DFT results

| Crystal | System | Method | Remark | 0 K bond dissociation energy [eV] |
|---|---|---|---|---|
| gas-phase dissociation SiCl2(OtBu) → SiCl(OtBu) + Cl | - | B2GP-PLYP-D3(BJ)//ωB97X-D3(BJ) | not checked against measurements | 2.73 |
| reaction CHF2CHF2(g) → 2 CHF2(g) | parent molecule: 1,1,2,2-tetrafluoroethane | ωB97M-V//ωB97X-D3(BJ) | not checked against measurements | 4.03 |
| splitting of a free CF3OCF3 molecule into neutral CF3OCF2 and F fragments | parent molecule: bis(trifluoromethyl) ether | ωB97M-V//ωB97X-D3(BJ) | not checked against measurements | 5.44 |
| gas-phase dissociation InCl3(NCMe) → InCl3 + MeCN | NCMe: acetonitrile | r²SCAN-D4//ωB97X-D3(BJ) | not checked against measurements | 0.95 |
| the gas-phase dissociation InH2Cl → InH2 + Cl | - | B2GP-PLYP-D3(BJ)//ωB97X-D3(BJ) | not checked against measurements | 4.17 |
| splitting of a free TaOF2 molecule into neutral TaF2 and O fragments | - | CCSD(T)//ωB97X-D3(BJ) | not checked against measurements; a ground state's spin is unsure | 8.02 |
| gas-phase dissociation aniline → Ph + NH2 | - | r²SCAN-D4//ωB97X-D3(BJ) | not checked against measurements | 4.17 |
| gas-phase dissociation RuCpH(CO) → RuCpH + CO | - | B2GP-PLYP-D3(BJ)//ωB97X-D3(BJ) | not checked against measurements | 2.33 |
| gas-phase dissociation SiF2(NHtBu) → SiF2 + NHtBu | - | ωB97M-V//ωB97X-D3(BJ) | not checked against measurements | 2.16 |
| the gas-phase dissociation BMe2(OAc) → BMe2 + OAc | - | CCSD(T)//ωB97X-D3(BJ) | not checked against measurements | 5.78 |
| the gas-phase dissociation MgBr(NH2) → MgBr + NH2 | - | PBE0-D3(BJ)//ωB97X-D3(BJ) | not checked against measurements | 3.32 |
| unimolecular gas-phase decomposition of ZrF4(CO) to ZrF4 + CO | - | ωB97M-V//ωB97X-D3(BJ) | not checked against measurements | 0.27 |